DFT results

- indium monoselenide, freestanding sheet, in-plane ε$_{xx}$ = ε$_{yy}$ = +1.5%: TPSS ionisation energy 5.9 eV